| Compound | Symmetry | System | Functional | Result | experiment |
|---|---|---|---|---|---|
| AlIn₃LiGeSb₃ | Cm | - | r2SCAN | maximum zone-center phonon frequency without the nonanalytic correction 327 cm-1 | - |
| Nb₂Ti₄GaScO₁₆(100) | P2 | - | r2SCAN | surface formation energy 1.77 J/m² | - |
| Ni₂CsP₂ | C2/m | - | r2SCAN | root-mean-square Fermi speed ⟨v_F²⟩^(1/2) 5.56 10⁵ m/s; a-axis plasma frequency 4.34 eV; plasma frequency along the b axis 3.35 eV; c-axis plasma energy ħω_p 1.54 eV; ω_p,mid/ω_p,min 3.5 | - |
| Ca2Zr7O16 | R-3 | - | HSE06 | calculated bandgap 5.49 eV | - |
| V₂TaP(021) | Cmcm | - | r2SCAN | surface formation energy 2.88 J/m² | - |
| In₂Nb₃ZrC₂ | P3m1 | - | r2SCAN | volume 16.4 A^3/atom | - |
| SnNaS₂ | R3̄m | - | G₀W₀@r2SCAN | band narrowing at E_F from r2SCAN to G0W0 2 %; occupied quasiparticle bandwidth from one-shot GW on r2SCAN 1.13 eV; quasiparticle renormalization factor Z at E_F from G₀W₀ on top of r²SCAN 0.62 | - |
| Zr₅RbN₆ | P3̄m1 | - | r2SCAN | ρ_calc 6.46 g/cm^3; energy above the convex hull of competing phases 16 meV atom⁻¹; cohesive energy E_c 6.53 eV atom⁻¹; D(E_F) 0.24 per eV per atom | - |
| SnAg₂BaSe₄ | I222 | - | r2SCAN | net spin moment 0.00 μ_B/atom | - |
| BiSbTe₄ | P3m1 | - | r2SCAN | ρ_calc 6.55 g/cm^3; energy above the convex hull of competing phases 18 meV atom⁻¹; cohesive energy E_c 2.46 eV atom⁻¹ | - |
| Pt3Al5Ge | P3m1 | - | anisotropic Eliashberg theory in r2SCAN | anisotropic Eliashberg T_c (r2SCAN) 0.6 K | - |
| AlGe₂Si₂As | Pmn2₁ | - | r2SCAN+rVV10 | ρ_calc 3.86 g/cm^3; energy above the convex hull of competing phases 31 meV atom⁻¹ | - |
| RhBO₃ | R3̄c | temperature: 300, grain: 20 | r2SCAN | r2SCAN BTE lattice thermal conductivity along c at room temperature 58.33 W/(m·K) | - |
| β-Mo₂HfO₈ | - | - | r2SCAN, quasi-harmonic to first order | average linear CTE at room temperature (r2SCAN) 6.6 ×10⁻⁶ K⁻¹; average linear thermal expansion coefficient from 300 to 1000 K calculated with r2SCAN 7.7 ×10⁻⁶ K⁻¹; thermodynamic Gruneisen parameter γ_th at room temperature from the r2SCAN meta-GGA 0.82; (∂P/∂T)_V at room temperature (r2SCAN) 1.91 MPa/K | Mo2HfO8 (trigonal, P-31c): linear thermal expansion coefficient = 53.1 10⁻⁶/K (along c, 298 to 973 K) |
| CrIO₆Se | P3 | - | r2SCAN+U | ρ_calc 4.73 g/cm^3; energy above the convex hull of competing phases -9 meV atom⁻¹ | - |
| PbPd₄Sc₂Ge | P4/mmm | - | r2SCAN | volume 17.1 A^3/atom | - |